A neutral In_Ag center (11-fold site) in In₃Ag₃Ni₄ (P3̄m1, #164) (30-atom cell) was studied in v2-sregTM, where its density of states within about 0.4 eV of the Fermi level equals 0.576 states/eV per atom.